crystal & space group & system & functional & remark & bulk modulus [GPa] & measured \\
\hline
Mg4LaGa3 & P4/mmm & - & HISS & - & 54 & - \\
PbMgSSe & R3m & R3m order with 25% unlike pairs & SevenNet-0 (machine-learned potential) & - & 58 & - \\
Mg6Ir2Ag & No. 164 & - & DFT-PBEsol & - & 86 & - \\
PdCdIn4 & No. 123 & - & DFT (r2SCAN) & - & 57 & - \\
KAuCdS2 & No. 13 & - & DFT (r2SCAN) & - & 25 & - \\
double perovskite barium manganese tungstate & - & - & MACE-MPA-0 (machine-learned potential) & not the ground state & 127 & - \\
PdS6Br2 & No. 2 & - & rev-vdW-DF2 & - & 21 & - \\
Ta6W & No. 148 & - & EAM (force field) & - & 207 & - \\
Ca2Pb4Se3S3 & P2/m & - & DFT (r2SCAN) & - & 55 & - \\
Fe2Pd9Cu & No. 123 & - & EAM (force field) & - & 191 & - \\
Zr2CoNiSi2 & R-3m & - & DFT-PBEsol & - & 146 & - \\
Y2Ni3 & No. 64 & - & hybrid DFT (HSE06) & - & 101 & - \\
NiPd2Co & I4/mmm & - & DFT-PBEsol & - & 212 & - \\
Ag5Pt4Ni & No. 47 & - & MACE-MPA-0 (machine-learned potential) & - & 133 & - \\
Ta2Nb5 & No. 139 & - & PET-MAD-S 1.6 (machine-learned potential) & - & 113 & - \\
ZrCdMg2 & P4/mmm & - & BEEF-vdW & doubtful: differences from other cells or methods may come from unequal k-meshes, smearings or other settings & 62 & - \\
antiperovskite Ba3SnO & No. 221 & - & DFT (r2SCAN) & - & 41 & - \\
HgZn2S2Se & No. 160 & - & Stillinger-Weber (force field) & - & 77 & - \\
Li2NiIn & No. 216 & on the lattice of Li2PtIn & PET-OMat-S (machine-learned potential) & - & 37 & - \\
Li2SnSTe2 & P3m1 & - & DFT-PBEsol & - & 31 & - \\
LaCu6As2 & No. 123 & - & PET-OMAD-S (machine-learned potential) & - & 102 & - \\
Mn2Fe5Pt & No. 44 & - & MACE-MPA-0 (machine-learned potential) & not the ground state & 126 & - \\
CaSnTeO6 & P312 & - & DFT-PBEsol & - & 102 & - \\
ordered Nb0.8Ta0.2C & No. 87 & - & DFT-PBEsol & - & 326 & - \\
FeCo4Pd & P6/mmm & - & DFT-PBEsol & - & 218 & - \\
hcp Cu & P63/mmc & - & MACE-MPA-0 (machine-learned potential) & - & 130 & Cu (Fm-3m): bulk modulus = 131 GPa \\
Cd4CuO5 & No. 87 & - & MACE-MPA-0 (machine-learned potential) & - & 128 & - \\
Ni2PdIn2 & P3m1 & - & DFT-PBEsol & - & 129 & - \\
In3S4 & No. 215 & - & PET-OMat-S (machine-learned potential) & - & 26 & - \\
Hf2Pt3Cu3 & No. 47 & - & MACE-MPA-0 (machine-learned potential) & - & 182 & - \\
CsY2TlTe4 & No. 187 & - & SG4 & - & 32 & - \\
Ru2PtPdNi4 & Pmm2 & - & MACE-MPA-0 (machine-learned potential) & - & 228 & - \\